Computed values

With PBE+D3, we obtain for MgZn$_2$O$_3$ (Cm) (remark: doubtful: it includes the strain energy of another functional's geometry) an energy relative to the Imm2 order of 0.514 meV/atom.
With LDA, we obtain for Na$_5$LiTe$_6$ (P$\bar{6}$2m) (remark: doubtful: it includes the strain energy of another functional's geometry) a formation energy of -0.68 eV/atom.
Calculations on beta-tin Si (I4$_1$/amd) (uniaxial strain ε = -2.4% along [110]) with r2SCAN yield a density of states within about 0.2 eV of the Fermi level of 0.328 states/eV per atom, a mean Fermi velocity of 13.03 10⁵ m/s, an energy relative to the unstrained cell of 7.508 meV/atom and a uniaxial stress, positive in tension of -6.551 GPa.
With PBEsol, we obtain for ordered Ge$_{0.75}$Si$_{0.25}$O$_2$ (P2/m) (+2.4% biaxial strain parallel to (010), zero out-of-plane strain) a mean distance to the nearest neighbour of 1.864 Å, a shortest distance from O to its first shell of neighbours of 1.832 Å and a longest distance from O to its first shell of neighbours of 1.993 Å.